Simulation summary

We ran ωB97M-V//ωB97X-D3(BJ) on the gas-phase dissociation RuEt⁺ (rearranged) → Ru + C2H5⁺ (remark: not checked against measurements; an atom's spin-orbit lowering may be too small) and found that its 0 K dissociation energy is 3.61 eV. When the gas-phase dissociation NbMe3⁻ → NbMe2 + CH3⁻ is calculated with ωB97M-V//ωB97X-D3(BJ) (remark: not checked against measurements), the 0 K dissociation energy is 3.45 eV. When the gas-phase dissociation i-C3F7I⁻ → CF3CFICF2 + F⁻ (parent molecule: heptafluoro-2-iodopropane) is calculated with ωB97M-V//ωB97X-D3(BJ) (remark: not checked against measurements), the 0 K dissociation energy is 3.65 eV. When the gas-phase dissociation Zn(CH2Ph)Cl⁺ → ZnCl⁺ + CH2Ph is calculated with ωB97M-V//ωB97X-D3(BJ) (remark: not checked against measurements), the 0 K dissociation energy is 3.35 eV. When the gas-phase dissociation GaCl3(NH3)⁻ (in loosely held pieces) → GaCl2(NH3)⁻ (as loosely held pieces) + Cl is calculated with ωB97M-V//ωB97X-D3(BJ) (remark: not checked against measurements), the 0 K dissociation energy is 2.91 eV. When the gas-phase dissociation BCl2(OMe)⁺ → BCl(OMe)⁺ + Cl is calculated with ωB97M-V//ωB97X-D3(BJ) (remark: not checked against measurements), the 0 K dissociation energy is 0.72 eV. When the gas-phase dissociation IrMeCl⁺ → IrMe + Cl⁺ is calculated with ωB97M-V//ωB97X-D3(BJ) (remark: not checked against measurements), the 0 K dissociation energy is 7.71 eV. When SiH2I⁺ formation from gaseous SiH3I⁺ by neutral loss of H is calculated with ωB97M-V//ωB97X-D3(BJ) (remark: not checked against measurements), the 0 K dissociation energy is 1.96 eV. When CF2Cl⁺ formation from gaseous CF2Cl2⁺ by neutral loss of Cl is calculated with ωB97M-V//ωB97X-D3(BJ) (remark: not checked against measurements), the 0 K dissociation energy is 0.30 eV. When the gas-phase dissociation GeMe3(OAc)⁻ (in loosely held pieces) → GeMe3⁻ + OAc is calculated with ωB97M-V//ωB97X-D3(BJ) (remark: not checked against measurements; the ion is at best metastable), the 0 K dissociation energy is 2.55 eV. When the gas-phase reaction MoSCl4⁻ → MoSCl3 + Cl⁻ is calculated with ωB97M-V//ωB97X-D3(BJ) (remark: not checked against measurements), the 0 K dissociation energy is 2.68 eV. When the gas-phase dissociation SF6⁻ → SF5⁻ + F is calculated with ωB97M-V//ωB97X-D3(BJ) (remark: not checked against measurements; unsure, as CCSD(T) disagrees; may be wrong, to judge by measurements), the 0 K dissociation energy is 1.71 eV.